Computed values

GaN (P63mc), ordered alloy with Sc on 1 of 4 Ga sites, wurtzite structure, neutral Ga3ScN4 cell of symmetry P3m1, Sc fills whole (0001) planes, in tension along [0001], other stresses relaxed; r²SCAN; [2-1-10] lateral strain at a longitudinal tensile strain of 1%: -0.2 %; [2-1-10] lateral strain at a longitudinal tensile strain of 2.5%: -0.6 %; [2-1-10] lateral strain at a longitudinal tensile strain of 5%: -1.0 %; [2-1-10] lateral strain at a longitudinal tensile strain of 7.5%: -1.4 %; [2-1-10] lateral strain at a longitudinal tensile strain of 10%: -1.7 %; [2-1-10] lateral strain at a longitudinal tensile strain of 12.5%: -1.9 %
BN (F-43m), in tension along [111], other stresses relaxed; HSE06 on r2SCAN geometries (remark: the same calculation in r2SCAN missed its lab check); ideal tensile strength (ITS) estimate at the critical strain from r2SCAN: 63.9 GPa
TiN (100) surface, bare before adsorption, with 8.4 × 10¹⁴ Br atoms/cm² adsorbed, reaction 1/2 Br2(g) → Br(surface), 0.71 nm² supercell; RPBE//r2SCAN+rVV10 (remark: not checked against measurements); average reaction energy from zero to this coverage: -1.12 eV; average ΔE of reaction over the coverage range from 5.6 per nm² to the present coverage: -0.16 eV
indium gallium zinc oxide (R3m, no. 160), Mg_Zn, ordered structural model, uncharged defects at 1 × 10²⁶ m⁻³, orientation-averaged; HSE06 (partly with r2SCAN force constants) + T-matrix and Boltzmann transport (remark: the same calculation in r2SCAN missed its lab check; the real, disordered material conducts heat much less well); phonon heat conductivity at a temperature of 200 K: 41.2 W/(m·K); phonon heat conductivity at a temperature of 400 K: 17.0 W/(m·K); phonon heat conductivity at a temperature of 600 K: 10.8 W/(m·K)
orthorhombic (Pca2_1) Hf0.5Zr0.5O2(001) ferroelectric capacitor with Mo-terminated MoN(0001) electrodes at zero bias, 8 cation planes in the ordered alloy film, lattice mismatch taken up by straining the NiAs-type MoN, sharp-interface monodomain model, polarization relative to the cubic fluorite parent; r2SCAN+rVV10 (remark: not checked against measurements; the electrode is strained by up to 8.1%); zero-field out-of-plane polarisation of the structure at the film centre, referenced to the cubic fluorite phase: 63.2 μC/cm2; electric displacement field at the center of the film: 65.2 μC/cm2; out-of-plane strain at the film centre with respect to bulk constrained to the same in-plane lattice: -0.4 %
amorphous SiO2 film surface with an areal OH density of 4.1/nm², reaction O-[C4H12NSi]* + RuCp2 → O-Ru(C5H5)* + [C4H12NSi]C5H5 (RuCp2 = bis(cyclopentadienyl)ruthenium) at a full inhibitor layer of bis(dimethylamino)dimethylsilane (bound by SiMe2(NMe2)2 + H* → SiC4H12N* + C2H7N; 2.1 per nm²), 1.45 nm² surface unit cell, gas-phase pressure of 10 Pa; transition-state theory on r2SCAN+rVV10 (remark: not checked against measurements; a higher saddle may lie on the way; from a constrained structure, not a true saddle; one patch of a glass that a learned potential made; the slab has a lower form; with estimated vibrations); log10 of the pre-exponential factor for the reaction from the adsorbed state in s⁻¹ at 250 °C: 11.6; log10 of the rate constant from the adsorbed state in s⁻¹ at 250 °C: -28.6
a-InZnO (In:Zn = 1:1), O atom (bonded to 4 In; 3.66 Å from the defect) at interstitial H (charge -1; as a hydroxyl; nearest metals Zn at 2.0 Å, In at 2.4 Å, In at 2.7 Å, In at 2.7 Å and In at 3.0 Å); LAK on r2SCAN geometries (remark: such values missed their lab check; a learned potential made the glass; metals trap two of the electrons, and in HSE06 such forms are almost never as stable as charge +1); ¹⁷O quadrupolar coupling constant C_Q: 2.25 MHz
reaction Ru(hfac)(CO)* → Ru(hfac)* + CO* on Ru(0001), hfac: hexafluoroacetylacetonate; rev-vdW-DF2 (remark: this method missed its lab check); Ea from the adsorbed reactant: 0.32 eV